DFT results

Q: What does PET-OMAD-S (machine-learned potential) give for a neutral Ge-on-Pt antisite in Ba2Pt6GaGe in R-3m (30-atom cell, from the pure elements)?
A: The formation energy E_f is 0.38 eV.

Task: estimate the MACE-MPA-0 (machine-learned potential) result for a neutral Sr-on-Nb antisite in Sr3Nb4O12 in #204 (38-atom cell, from the pure elements).
Answer: formation energy E_f 0.32 eV

Task: estimate the r²SCAN-L result for a neutral vacant vanadium site (site 1 of 2) in V2HfTa2C5 in #160 (40-atom cell, from the pure elements) (remark: doubtful: it includes the strain energy of another functional's geometry).
Answer: formation energy E_f 4.42 eV

Q: What does HSE06 give for neutral C at an interstitial site in CoPtNi3Al3 in #6 (24-atom cell, from the pure elements) (remark: doubtful: it includes the strain energy of another functional's geometry)?
A: The formation energy E_f is 1.54 eV.